Calculated properties

r²SCAN+rVV10 gives wurtzite ZnO with Cd on 25% of the cation sites ((0001) film at +2% biaxial strain, one quasi-random Zn36Cd12O48 cell) a density of 6.031 g/cm^3, an effective frequency of polar phonons polarised perpendicular to c of 377 cm⁻¹ and an effective polar phonon frequency (∥ c) of 332 cm⁻¹.
DFT (PBEsol) predicts that Al randomly substituted for Rh in RhAl [#221] (6.1 per 100 lattice sites, or 12% of the Rh sites) has a density of 7.46 g/cm^3 and a volumetric strain with respect to the ideal crystal with an equal number of sites (error bar of at least 0.5 percentage points) of 2.3 %.
rev-vdW-DF2 predicts that solid W(C5H12N2S)(CO)5 (C5H12N2S has SMILES CN(C)C(=S)N(C)C) (molecular crystal, space group P21/c, 4 formula units per primitive cell) has a density of 2.162 g/cm^3, a length of the unique-axis lattice vector of 10.615 Å and a lowest zone-center optical phonon frequency of 21 cm⁻¹.
DFT (PBEsol) gives Al randomly substituted for Ti in TiAl [#123] (5.9 per 100 lattice sites, or 12% of the Ti sites) a density of 3.81 g/cm^3 and a volumetric strain with respect to the ideal crystal with an equal number of sites (error bar of at least 0.5 percentage points) of 0.0 %.
r²SCAN+rVV10 predicts that wurtzite ZnO alloyed with Mg at 33.3% of the cation sites ((0001) film at -2% biaxial strain, one quasi-random Zn32Mg16O48 cell) has a density of 4.893 g/cm^3, an effective frequency of polar phonons polarised perpendicular to c of 454 cm⁻¹ and an effective polar phonon frequency (∥ c) of 437 cm⁻¹.
rev-vdW-DF2 gives solid Gd(C11H20NO2)3 (C11H20NO2 has SMILES COCCN=C(C)C=C([O-])C(C)(C)C) (molecular crystal, space group P21/c, 4 formula units per primitive cell) a density of 1.387 g/cm^3 and a length of the unique-axis lattice vector of 24.972 Å.
r²SCAN+rVV10 predicts that wurtzite GaN with Sc on 37.5% of the cation sites (stress-free, one quasi-random Ga30Sc18N48 cell) has a density of 5.005 g/cm^3, an effective frequency of polar phonons polarised perpendicular to c of 539 cm⁻¹ and an effective polar phonon frequency (∥ c) of 463 cm⁻¹.
r²SCAN+rVV10 predicts that monoclinic P21/c ZrO2 with 6.25% cation-site Ba doping and 3.12% of O sites vacant for charge compensation (clamped to the polar phase's (111) plane at -2% biaxial strain, in its own lowest orientation, one quasi-random Zr30Ba2O62 cell) has a density of 5.914 g/cm^3 and an effective phonon frequency of the polar modes of 325 cm⁻¹.
DFT (PBEsol) gives randomly placed Al vacancies in Al3Nb [I4/mmm] (D022 structure, 12.0 per 100 lattice sites, or 16% of the Al sites) (remark: the lattice partly rebuilt itself on relaxing; a cell changed shape, which a film might not allow; not fully relaxed) a density of 4.44 g/cm^3 and a volumetric strain with respect to the ideal crystal with an equal number of sites (error bar of at least 0.5 percentage points) of -4.0 %.
r²SCAN+rVV10 gives monoclinic ZrO2 (P21/c) alloyed with Ti at 6.25% of the metal sites (clamped to the polar phase's (001) plane at +3% biaxial strain, in its own lowest orientation, one quasi-random Zr30Ti2O64 cell) a density of 5.659 g/cm^3 and an effective phonon frequency of the polar modes of 333 cm⁻¹.
r²SCAN+rVV10 gives m-HfO2 (space group P21/c) with uncompensated oxygen vacancies at 3.12% of oxygen sites (clamped to the polar phase's (001) plane at -2% biaxial strain, in its own lowest orientation, Hf32O62 cell) a density of 10.490 g/cm^3 and an effective phonon frequency of the polar modes of 368 cm⁻¹.
r²SCAN+rVV10 predicts that (Y, Ta) co-doped monoclinic HfO2 (P21/c) with 12.5% Y and 12.5% Ta on the cation sites (stress-free, one quasi-random Hf24Y4Ta4O64 cell) has a density of 9.590 g/cm^3 and an effective phonon frequency of the polar modes of 336 cm⁻¹.
r²SCAN+rVV10 gives polar orthorhombic (Pca21) Hf0.5Zr0.5O2 with Co on 3.12% of the cation sites and compensating vacancies on 1.56% of the O sites (stress-free, one quasi-random Zr16Hf15CoO63 cell) a density of 8.064 g/cm^3 and an effective phonon frequency of the polar modes of 306 cm⁻¹.
r²SCAN+rVV10 predicts that titanium-doped HfO2 in the polar Pca2_1 phase, Ti on 12.5% of cation sites ((111) film at +2% biaxial strain, one quasi-random Hf28Ti4O64 cell) has a density of 9.647 g/cm^3 and an effective phonon frequency of the polar modes of 251 cm⁻¹.
rev-vdW-DF2 predicts that solid Pb(C6H12NS2)2 (C6H12NS2 has SMILES CCN(C(=S)[S-])C(C)C) (molecular crystal, space group C2/c, 2 formula units per primitive cell) has a density of 1.966 g/cm^3 and a length of the unique-axis lattice vector of 9.496 Å.
r²SCAN+rVV10 predicts that tetragonal (P42/nmc) HfO2 with Lu on 12.5% of the cation sites and Ta on 12.5% of the cation sites (stress-free, one quasi-random Hf24Lu4Ta4O64 cell) (remark: the tetragonal cell is distorted, and is tetragonal only on average) has a density of 10.513 g/cm^3 and an effective phonon frequency of the polar modes of 209 cm⁻¹.
r²SCAN+rVV10 predicts that monoclinic Hf0.5Zr0.5O2 of space group P21/c doped with Gd (6.25% of cation sites) and Sc (6.25% of cation sites), compensated by vacancies on 3.12% of O sites (stress-free, one quasi-random Hf14Zr14Gd2Sc2O62 cell) has a density of 7.613 g/cm^3 and an effective phonon frequency of the polar modes of 342 cm⁻¹.
rev-vdW-DF2 predicts that solid-state V(C5H5)2 (molecular crystal, space group P21/c, 2 formula units per primitive cell) has a density of 1.494 g/cm^3, a length of the unique-axis lattice vector of 8.300 Å and a lowest zone-center optical phonon frequency of 39 cm⁻¹.
r²SCAN+rVV10 predicts that Ti-doped tetragonal ZrO2 (P42/nmc) with 12.5% of the cation sites substituted (stress-free, one quasi-random Zr28Ti4O64 cell) has a density of 5.843 g/cm^3 and an effective phonon frequency of the polar modes of 213 cm⁻¹.
r²SCAN+rVV10 gives titanium-doped Hf0.5Zr0.5O2 in the polar Pca2_1 phase, Ti on 25% of cation sites (stress-free, one quasi-random Hf12Zr12Ti8O64 cell) a density of 7.445 g/cm^3 and an effective phonon frequency of the polar modes of 270 cm⁻¹.
r²SCAN+rVV10 gives wurtzite Al0.67Sc0.33N alloyed with In at 12.5% of the cation sites (stress-free, one quasi-random Al26Sc16In6N48 cell) a density of 3.980 g/cm^3, an effective frequency of polar phonons polarised perpendicular to c of 584 cm⁻¹ and an effective polar phonon frequency (∥ c) of 477 cm⁻¹.
r²SCAN+rVV10 predicts that wurtzite GaN with Sc on 58.3% of the cation sites (stress-free, one quasi-random Sc28Ga20N48 cell) has a density of 4.538 g/cm^3, an effective frequency of polar phonons polarised perpendicular to c of 537 cm⁻¹ and an effective polar phonon frequency (∥ c) of 359 cm⁻¹.
r²SCAN+rVV10 gives orthorhombic Pca2_1 HfO2 with Gd and Ce on 12.5% and 6.25% of the cation sites and compensating V_O on 3.12% of the O sites (stress-free, one quasi-random Hf26Gd4Ce2O62 cell) (remark: the polar phase is strongly distorted) a density of 9.879 g/cm^3 and an effective phonon frequency of the polar modes of 269 cm⁻¹.
r²SCAN+rVV10 predicts that Y-doped ferroelectric orthorhombic HfO2 (Pca2_1) with 12.5% of the cations substituted, the dopants clustered on neighboring sites and charge-compensating vacancies on 3.12% of the O sites (stress-free, Hf28Y4O62 cell) has a density of 9.738 g/cm^3 and an effective phonon frequency of the polar modes of 275 cm⁻¹.